Calculated properties

The Ge<sub>Zr</sub>–Sr<sub>Zr</sub> pair in baddeleyite (ZrO<sub>2</sub>) (charge -1, spin 1/2, about C1 symmetry, nucleus: Sr with 7 O at 2.29 to 2.57 Å, part of the defect, 4.45 Å from the atom with the most spin) was studied in DD-PBE0 on HSE06 geometries (remark: this charge is never the stable one; the isotropic part lacks core polarization), where its isotropic ⁸⁷Sr hyperfine coupling constant equals -7.80 MHz and its ⁸⁷Sr anisotropic hyperfine coupling b (A∥ = a + 2b) equals -2.10 MHz.
Within r2SCAN ΔSCF, a Zn atom (with a share of the trapped electrons; neighbours O at 1.91 and 1.91 Å; nearest metal Ga at 2.45 Å; 1.52 Å from the defect) at an O vacancy (charge 0; the missing O was bonded to 1 Ga and 3 Zn; nearest metals Zn at 1.5 Å, Ga at 1.6 Å, Zn at 2.0 Å, Zn at 2.7 Å and Zn at 3.5 Å) in amorphous InGaZnO_x (In/Ga/Zn molar ratio 1/3/6) (remark: not checked against measurements; a learned potential made the glass) is found to have a Zn 2p BE shift vs. mean Zn BE of the defect-free film of 0.20 eV.
Within B3LYP-D4/C-PCM, the second intermediate in the aqueous oxidation of the In-As bond of In(OH)<sub>2</sub>(H<sub>2</sub>O)-AsH<sub>2</sub> (a cluster model of InAs) by Cl<sub>2</sub> (3 further explicit waters, etchant at 1 mol/L, multistep oxidation; at this point: with the bond whole and a new group other than water on the metal after the oxidant has split) is found to have a d(In–As) for the bond to the leaving group of 3.000 angstrom, an In–Cl bond distance (new bond) of 2.487 angstrom and an angle between the newly bound group and the leaving group at the reaction center of 94 °.
Within r2SCAN on HSE06 geometries, the Bi<sub>Si</sub>–Pt<sub>Si</sub> pair in diamond cubic Si (Fd-3m, #227) (charge 0, spin 1/2, about Cs symmetry, nucleus: Si with 4 Si at 2.35 to 2.36 Å, 3.47 Å from the atom with the most spin) (remark: the ground state is unsure; the isotropic part lacks core polarization) is found to have a ²⁹Si isotropic hyperfine coupling constant of -21.9 MHz and an anisotropic part b of the silicon-29 hyperfine interaction (where A∥ = a + 2b) of -2.86 MHz.
the reaction Si(OH)<sub>3</sub>(OC(O)(CH<sub>3</sub>)) + H<sub>2</sub>O = CH<sub>3</sub>COOH + Si(OH)<sub>4</sub> (aqueous, as written) (undissociated molecules at 1 mol/L in pure water, no explicit solvent) was studied in DLPNO-CCSD(T)/CBS//B3LYP-D4 plus ωB97M-V/SMD solvation (remark: checked against only a few measurements), where its Gibbs free energy change for the reaction at 25 °C equals -22.6 kJ mol⁻¹.
The reaction Si-O + NH3 → Si-NH2 + H-O of one molecule with one Si-O bond in a-CaMgSi<sub>2</sub>O<sub>6</sub> (at one 1.6 Å bond picked as typical, with the attacked Si bonded to 4 O, and the leaving O to 1 Si, 1 Mg and 1 Ca at angles of 118° and 144° to the bond) was studied in transition-state theory on r2SCAN+rVV10 (remark: not checked against measurements; a learned potential made the glass; other bonds change too; the search is unsure in glasses with a metal; includes the molecule's move from another atom, where it may react more easily; leaves out any barrier to the bond's final parting; no tunnelling or back reaction), where its log10(k/s⁻¹) at 400 °C, with the molecule already next to the bond equals 2.8 and its log10(k/s⁻¹) at 900 °C, with the molecule already next to the bond equals 7.4.
Within RPBE//rev-vdW-DF2, the reaction Co(iPr-dad)2* → Co(iPr-dad)* + iPr-dad* on Co/Si-terminated CoSi(100) precovered with 15.4 Si per nm² (1.56 nm² cell, iPr-dad: 1,4-diisopropyl-1,4-diazabutadiene) (remark: the surface itself rearranges; an adsorbed state may be short-lived; the barrier may be far too high, as the path may not begin at the reactant's lowest pose; the layer is metastable; only an estimate, as no saddle converged) is found to have a forward barrier E<sub>a</sub>,fwd, referenced to the adsorbed reactant of 1.09 eV.
interstitial H near the Si(001)/Al<sub>2</sub>O<sub>3</sub> interface (0.2 Å into the amorphous Al2O3 from interface 1, the upper (001) face of Si against Al2O3, bonded to 1 O at charge +1, bonded to 1 Si at charge -1) was studied in hybrid DFT (HSE06) (remark: one site in one model; includes a wider rearrangement of the stack; not converged with the cell's size; its depth differs with its charge; this method missed its lab check; includes rebonding), where its mass-weighted atomic displacement on charge capture or emission, ΔQ (+1/-1) equals 22.7 amu^½ Å.
Within DFT (LDA), a bilayer of WSiGeN4 (N-Si-N-W-N-Ge-N from the bottom) midway between AbBcBbA BaAcAaB and AbBcBbA CbBaBbC stacking (sites lettered from the bottom, anions in capitals) (remark: not checked against measurements) is found to have a stacking energy relative to AbBcBbA BaAcAaB of 36.91 meV per unit cell, an interlayer separation measured between the facing planes of atoms of 3.045 angstrom and a potential step ΔV (upper minus lower vacuum) of -991.3 mV.
gaseous NiO(OH) (name: hydroxooxonickel) was studied in binary-encounter-Bethe (BEB) theory on G0W0 levels//ωB97X-D3(BJ) (remark: not checked against measurements), where its 12 eV total electron ionisation (EI) cross-section equals 0.0831 Å², its 15 eV total electron ionisation (EI) cross-section equals 0.747 Å², its 20 eV total electron ionisation (EI) cross-section equals 2.06 Å², its 30 eV total electron ionisation (EI) cross-section equals 3.96 Å², its 50 eV total electron ionisation (EI) cross-section equals 5.96 Å² and its 70 eV total electron ionisation (EI) cross-section equals 6.75 Å².
Co<sub>Ge</sub> in α-Ge (neutral, 1 unpaired electron, 1e20 defects/cm³) was studied in PBEsol (partly with r2SCAN force constants) + T-matrix and Boltzmann transport (remark: the same calculation in r2SCAN missed its lab check; leaves out scattering by the defect's spin or reorientation; from a small supercell, whose images affect the defect strongly; the host's gap nearly or wholly closes in this functional; sensitive to a small gap between the defect's levels), where its lattice thermal conductivity κ<sub>L</sub> at 200 K equals 41.3 W/mK, its lattice thermal conductivity κ<sub>L</sub> at 400 K equals 23.2 W/mK and its lattice thermal conductivity κ<sub>L</sub> at 600 K equals 16.1 W/mK.
Within PBE0-D3(BJ) on r2SCAN+rVV10 geometries, the reaction Si-C + H2S → Si-SH + H-C of one molecule with one Si-C bond in hydrogenated amorphous SiC with 42 atomic percent hydrogen (simulated as Si<sub>40</sub>C<sub>44</sub>H<sub>60</sub>) (at one 1.9 Å bond picked for a low transition state, with the attacked Si bonded to 4 C, and the leaving C to 4 Si at angles of 84°, 104° and 136° to the bond) (remark: barely checked against measurements; the glass is a bond-switching model; probably about 0.2 eV too low, to judge by coupled cluster on molecules) is found to have a TS energy (relative to the isolated molecule and bare glass) of 1.26 eV and an activation energy relative to the molecule's lowest-energy state next to the bond of 1.41 eV.
Within transition-state theory with Eckart tunneling on ωB97M-V//ωB97X-D3(BJ), the abstraction reaction RuF5 + CH3 → RuF4 + CH3F in the gas phase (remark: not checked against measurements; overstated, as the saddle lies below the reactants) is found to have a log10 of the fraction of collisions leading to reaction at 100 °C (high-pressure limit) of -0.1, a log10 of the fraction of collisions leading to reaction at 200 °C (high-pressure limit) of -0.5, a log10 of the fraction of collisions leading to reaction at 300 °C (high-pressure limit) of -1.0 and a log10 of the fraction of collisions leading to reaction at 400 °C (high-pressure limit) of -1.4.
N_O with added H near the a-Al<sub>2</sub>O<sub>3</sub>/a-InGa<sub>3</sub>Zn<sub>2</sub>O<sub>8</sub> interface (2.5 Å into the amorphous InGa3Zn2O8 from interface 1) was studied in TASK (remark: one site in one model; a metastable level in HSE06; the passivant doesn't stay bonded at the defect; includes a wider rearrangement of the stack; an unsure charge correction; the same calculation in HSE06 missed its lab check), where its Fermi level above the amorphous InGa<sub>3</sub>Zn<sub>2</sub>O<sub>8</sub> VBM at which charge states +5 and +4 have equal formation energy equals 1.22 eV, its Fermi level above the amorphous InGa<sub>3</sub>Zn<sub>2</sub>O<sub>8</sub> VBM at which charge states +3 and +2 have equal formation energy equals 1.61 eV and its Fermi level above the amorphous InGa<sub>3</sub>Zn<sub>2</sub>O<sub>8</sub> VBM at which charge states +2 and +1 have equal formation energy equals 1.40 eV.
Within HISS, Cu<sub>Al</sub> in rhombohedral perovskite LaAlO<sub>3</sub> (net spin 0 μB at charge +2 and 1 μB at charge +1) (remark: the spin is unsure; this method missed its lab check) is found to have an ε(2+/1+) − E<sub>v</sub> of 0.33 eV and an E<sub>c</sub> − ε(2+/1+) of 5.83 eV.
The N<sub>O</sub>–Si<sub>La</sub> pair in hexagonal La<sub>2</sub>O<sub>3</sub> (P-3m1, #164) (charge -2, on the O site with 6 La at 2.73 Å, atom: N with 1 Si at 1.81 Å and 5 La at 2.55 to 2.90 Å, part of the defect) was studied in r2SCAN ΔSCF (remark: such values missed their lab check), where its N 1s BE shift referenced to the nitrogen-on-oxygen defect with charge -1 equals 0.37 eV, its initial-state component of the N 1s XPS chemical shift, referenced to nitrogen substituting for oxygen in the -1 charge state equals 0.24 eV and its final-state component of the N 1s CLS (vs. N_O with q = -1) equals 0.13 eV.
An O atom (bonded to 4 In; to 3 In without the defect; 2.60 Å from the defect) at an O vacancy holding one H (charge -1; as H on metal; the missing O was bonded to 2 In and 1 Ga; nearest metals Ga at 1.6 Å, In at 1.9 Å, In at 2.4 Å, In at 3.1 Å and Ga at 3.1 Å) in amorphous InGaO_x (In/Ga = 2/1) was studied in DFT (r2SCAN) (remark: not checked against measurements; a learned potential made the glass; metals trap two of the electrons, and in HSE06 such forms are almost never as stable as charge +1; without the cell's charged background, about 0.2 eV higher per unit of positive charge; with the core hole its sign may differ), where its initial-state chemical shift of the O 1s binding energy from its mean in the defect-free film equals -0.51 eV and its initial-state chemical shift of the O 1s XPS binding energy from the same atom's defect-free value equals -0.21 eV.
Interstitial vanadium diffusion in sinoite (Si<sub>2</sub>N<sub>2</sub>O) (path: the lowest for long-range travel along one line, charge +2) was studied in DFT-PBEsol (remark: a rival form or path lies close; not checked against measurements), where its ΔV<sub>m</sub> (> 0 if the migration barrier rises under compression) equals 8.1 Å3.
indium cluster (n = 6) on a monolayer MoTe<sub>2</sub> support (unreacted with the surface) was studied in HSE06+D3(BJ)//r2SCAN+rVV10 (remark: the same calculation in r2SCAN+rVV10 missed its lab check), where its heaped or upright minus flat-lying energy difference equals 0.43 eV.
Within hybrid DFT (HSE06), a Ga vacancy near the interface of pseudomorphic Al0.5Ga0.5N on GaN(0001) (1.6 Å into the Al0.5Ga0.5N from interface 1, the Ga face, (0001), of GaN against Al0.5Ga0.5N, at a site bonded to 4 N) (remark: one site in one model; a metastable level; the defect moves or rebonds away from this site; this method missed its lab check) is found to have an E<sub>t</sub> − E<sub>v</sub> (+3/+2), GaN of 0.94 eV, a CTL (+3/+2) depth below the GaN CBM of 2.28 eV, an E<sub>t</sub> − E<sub>v</sub> (+3/+2), Al<sub>0.5</sub>Ga<sub>0.5</sub>N of 1.26 eV and a CTL (+3/+2) depth below the Al<sub>0.5</sub>Ga<sub>0.5</sub>N CBM of 2.89 eV.
an unsupported 6-cation-layer ZrO<sub>2</sub> (111) slab cleaved from the monoclinic P21/c phase (bare, doped with 1 Ti for Zr per 49 Å² cell, dopants in the second cation layer) was studied in r2SCAN+rVV10 (remark: this method missed its lab check), where its energy change on moving Ti from the slab centre to this site (negative if favourable) equals -0.156 eV per Ti.
The etch step (*N)2Si(OH)2 + H2O(g) → (*N)Si(OH)3 + *NH (H2O breaking the Si-N back bond; once the site has reacted with 1 H2O) on β-Si<sub>3</sub>N<sub>4</sub>(10-10) with 4.5 × 10¹⁴ NH<sub>2</sub>/cm² and 4.5 × 10¹⁴ NH/cm² (1.32 nm² cell) was studied in r2SCAN+rVV10, where its outward supercell dipole with surface-bound products minus that of the starting surface equals -0.15 e Å.
Within rev-vdW-DF2, the band of the symmetric Si-C stretch of CH3 bonded to Si (one mode per cell) at the reacting site after the step O-H* + O-SiMe2(NMe2)* → (O)2SiMe2* + HNMe2 (earlier: SiMe2(NMe2)2 binds at O-H and loses NMe2 as HNMe2) on hydroxylated α-Al2O3(0001), with 15.3 bridging OH per nm² (1.4 nm² cell) (remark: the product may have lower forms) is found to have a ⟨d⟩ of the stretching bonds of 1.890 angstrom.
The reaction O-Sb(OEt)2* + Sb(SiMe3)3 → O-Sb(OEt)(Sb(SiMe3)2)* + SiMe3(OEt) (ligand swap with a co-reactant; following O-H* + Sb(OEt)3 → O-Sb(OEt)2* + EtOH; the grafted Sb is bonded to one O of the surface) on α-cristobalite SiO2(101) with 4.9 single silanols per nm² (1.63 nm² cell) was studied in ωB97M-V//r2SCAN+rVV10 (remark: not checked against measurements), where its surface reaction barrier from the adsorbed reactant, E<sub>act</sub> equals 1.41 eV, its transition-state energy relative to the separated reactants equals 0.43 eV and its energy barrier of the reverse surface reaction, from adsorbed products equals 0.95 eV.